Calculated properties

| Compound | Space group | System | Functional | Remark | Result |
|---|---|---|---|---|---|
| cobalt interstitial in amorphous SiOCN with 11% hydrogen | - | EF at midgap | PBEsol on r2SCAN geometries | not checked against measurements; the glass is a bond-switching model; this method may prefer other sites | lowest-energy charge state 0.00 e |
| Si | Fd-3m | Au on Si's site at the Frank partial of interstitial type, Burgers vector 1/3⟨111⟩, line along ⟨110⟩, fault plane (111), core structure: 5/7 ring, with every atom fourfold, one defect per 15.4 Å of line | HSE06 on r2SCAN geometries | not checked against measurements | thermodynamically stable defect charge state at the core, midgap Fermi level -1 e; thermodynamically stable defect charge state in bulk, midgap Fermi level 0.00 e; ε(+1/0) − E_VBM in the bulk 0.26 eV; ε(0/-1) − E_VBM in the bulk 0.67 eV |
| Ge (germanium) | Fd-3m | Ga_Ge at the perfect screw dislocation, Burgers vector 1/2⟨110⟩, line along ⟨110⟩, core structure: glide set, reconstructed with a double period, one defect per 16.1 Å of line | HSE06 on r2SCAN geometries | not checked against measurements; an electronic state is unsure | stable q (core site, EF 48% of the way from VBM to CBM) -1 e; stable q (bulk site, EF 48% of the way from VBM to CBM) -1 e |
| an extra Cs atom in hydrogenated amorphous silicon nitride (SiN:H) with 20% H | - | Fermi level at mid-gap | r²SCAN | not checked against measurements; the glass is a bond-switching model; the guest binds to a flaw of the glass in some cells | lowest-energy charge state 1 e |
| GaAs (gallium(III) arsenide) | F-43m | Te substituting for As at the As core of a 30° Shockley partial, Burgers vector 1/6⟨112⟩, line along ⟨110⟩, glide plane (111), core structure: glide set, with its core atoms paired along the line, one defect per 16.0 Å of line | HSE06 on r2SCAN geometries | not checked against measurements | thermodynamically stable defect charge state at the core, midgap Fermi level -1 e; thermodynamically stable defect charge state in bulk, midgap Fermi level 1 e |
| Rb interstitial in a-Si3N4 | - | EF at midgap | r²SCAN | not checked against measurements; a learned potential made the glass; the guest binds to a flaw of the glass in some cells | lowest-energy charge state 1 e |
| SiC | P63mc | In on Si's site at the Si core of the basal 30° Shockley partial, 4H polytype, Burgers vector 1/3⟨1-100⟩, line along ⟨11-20⟩, glide plane (0001), core structure: glide set, with its core atoms paired along the line, one defect per 12.3 Å of line | HSE06 on r2SCAN geometries | not checked against measurements | thermodynamically stable defect charge state at the core, midgap Fermi level -1 e; thermodynamically stable defect charge state in bulk, midgap Fermi level -1 e; (+1/-1) transition level above the bulk valence band maximum for the defect at the dislocation core 1.25 eV; ε(0/-1) − E_VBM in the bulk 0.37 eV |
| Tl interstitial in a-InGaZnO4 | - | EF at midgap | r2SCAN+rVV10 on r2SCAN geometries | not checked against measurements; a learned potential made the glass; the cell was lower at charge +2, which isn't counted; charge or spin leaves the guest in some cells | lowest-energy charge state 1 e |
| an extra Sn atom in amorphous SiOₓ with x = 1.5 | - | Fermi level at mid-gap | HSE06 on r2SCAN geometries | not checked against measurements; the glass is a bond-switching model; no lower charge was tried | lowest-energy charge state 0.00 e |
| an extra Cu atom in amorphous Zr2Al2O7 | - | Fermi level at mid-gap | r2SCAN+rVV10 on r2SCAN geometries | not checked against measurements; a learned potential made the glass | lowest-energy charge state 1 e |
| interstitial Mg in densified vitreous SiO2 | - | EF at midgap | r²SCAN | not checked against measurements; the glass is a bond-switching model | lowest-energy charge state 2 e |
| an extra Li atom in hydrogenated amorphous silicon carbonitride (SiCN:H) with 21% H | - | Fermi level at mid-gap | PBEsol on r2SCAN geometries | not checked against measurements; the glass is a bond-switching model; no lower charge was tried; the guest binds to a flaw of the glass in some cells | lowest-energy charge state 1 e |
| borosilicate glass with 4 B per 15 Si and one extra Na atom | - | EF at midgap | PBEsol on r2SCAN geometries | not checked against measurements; the glass is a bond-switching model | lowest-energy charge state 1 e |
| GaN | P63mc | As on N's site at the threading mixed (a+c) dislocation, Burgers vector 1/3⟨11-23⟩, line along [0001], glide plane (1-100), lowest core structure found, one defect per 10.4 Å of line | HSE06 on r2SCAN geometries | not checked against measurements | thermodynamically stable defect charge state at the core, midgap Fermi level 0.00 e; thermodynamically stable defect charge state in bulk, midgap Fermi level 0.00 e; (+2/+1) transition level above the bulk valence band maximum for the defect at the dislocation core 1.33 eV; (+1/0) transition level above the bulk valence band maximum for the defect at the dislocation core 1.33 eV; ε(+1/0) − E_VBM in the bulk 0.36 eV |
| an extra Al atom in amorphous TeO2 | - | Fermi level at mid-gap | r2SCAN+rVV10 on r2SCAN geometries | not checked against measurements; a learned potential made the glass | lowest-energy charge state 3 e |
| sodium interstitial in amorphous SiOCN with 11% hydrogen | - | EF at midgap | PBEsol on r2SCAN geometries | not checked against measurements; the glass is a bond-switching model | lowest-energy charge state 1 e |
| Ba-atom interstitial in amorphous SiCN:H film material with hydrogen concentration of 39 at.% | - | EF at midgap | DD-PBE0 on r2SCAN geometries | not checked against measurements; the glass is a bond-switching model; no lower charge was tried | lowest-energy charge state 0.00 e |
| extra Zn atom in H-free amorphous silicon oxycarbide with 9% C | - | EF at midgap | HSE06 on r2SCAN geometries | not checked against measurements; the glass is a bond-switching model; no lower charge was tried | lowest-energy charge state 0.00 e |
| Na-atom interstitial in amorphous SiCN:H film material with hydrogen concentration of 21 at.% | - | EF at midgap | PBEsol on r2SCAN geometries | not checked against measurements; the glass is a bond-switching model; the cell was lower at charge 0, which isn't counted; the guest binds to a flaw of the glass in some cells | lowest-energy charge state 1 e |
| Al interstitial in a-TiO2 | - | EF at midgap | r²SCAN | not checked against measurements; a learned potential made the glass | lowest-energy charge state 3 e |
| interstitial Cu in porous organosilicate glass (SiCOH) (methyl:Si ratio 2:3) | - | EF at midgap | DD-PBE0 on r2SCAN geometries | not checked against measurements; the glass is a bond-switching model | lowest-energy charge state 1 e |
| Y interstitial in a-Si3N4 | - | EF at midgap | DD-PBE0 on r2SCAN geometries | not checked against measurements; a learned potential made the glass; the guest binds to a flaw of the glass in some cells | lowest-energy charge state 1 e |
| potassium interstitial in amorphous SiOCN with 11% hydrogen | - | EF at midgap | PBEsol on r2SCAN geometries | not checked against measurements; the glass is a bond-switching model | lowest-energy charge state 1 e |
| an extra Al atom in amorphous La2Si2O7 | - | Fermi level at mid-gap | r²SCAN | not checked against measurements; a learned potential made the glass | lowest-energy charge state 3 e |